1. TaNb2V2 (space group No. 8): WC (remark: doubtful: it includes the strain energy of another functional's geometry) excess enthalpy over a mechanical mixture of I4/m TaNb4 and I4/m TaV4 44.40 meV atom⁻¹